thermal ALD of CoSi2 on Co/Si-terminated CoSi2(110) from Co(iPr-amd)2, then SiCl4, then H2, doses: 10 Pa for 2 s then 100 Pa for 10 s then 100 Pa for 10 s, with 5 s purges, iPr-amd: N,N'-diisopropylacetamidinate by a mean-field microkinetic model on r2SCAN+rVV10//rev-vdW-DF2 (worse than guessing on published processes) (remark: this model missed its lab check; the precursor already loosens a ligand as it lands; the model has no sink for the precursor's carbon, so any that stays limits growth; some by-products' volatility is assumed; the precursor may be bound too weakly, as this method favours another spin; no growth of CoSi2, with solid Si3N4 favoured; that may be false, as this functional puts deposition too far uphill) → net Co GPC at 400 °C 0.12 atoms/nm², net Si GPC at 400 °C 0.23 atoms/nm²
thermal ALD of Co on Co(0001) from Co(EtCp)2, then chd, doses: 10 Pa for 2 s then 100 Pa for 10 s, with 5 s purges, chd: 1,3-cyclohexadiene by a mean-field microkinetic model on r2SCAN+rVV10//rev-vdW-DF2 (worse than guessing on published processes) (remark: this model missed its lab check; the model has no sink for the precursor's carbon, so any that stays limits growth; saturation is unsure, as dense layers rebuild the surface; no growth of Co, with solid C favoured; that may be false, as this functional puts deposition too far uphill; a gap in growth may be false, as a full layer can jam in the model) → net Co GPC at 200 °C 0.011 atoms/nm²